- diamond cubic Si (Fd-3m), Zn on Si's site next to a vacancy of Si, charge -2, spin 1, about C3v symmetry, nucleus: Si with 3 Si at 2.33 to 2.36 Å and 1 Zn at 2.38 Å, 4.33 Å from the atom with the most spin, mean of 3 alike: DFT-HSE06 (remark: the isotropic part lacks core polarization) principal ²⁹Si hyperfine value (smallest in size) -8.98 MHz, principal ²⁹Si hyperfine value (middle in size) -9.00 MHz, principal ²⁹Si hyperfine value (largest in size) -14.9 MHz
- 4H-SiC, boron interstitial (B_i), 4H polytype, charge +2, spin 1/2, about C3v symmetry, nucleus: Si with 4 C at 1.87 to 2.02 Å, 3.67 Å from the atom with the most spin, mean of 3 alike: DFT-HSE06 (remark: the isotropic part lacks core polarization) principal ²⁹Si hyperfine value (smallest in size) -19.3 MHz, principal ²⁹Si hyperfine value (middle in size) -19.9 MHz, principal ²⁹Si hyperfine value (largest in size) -27.0 MHz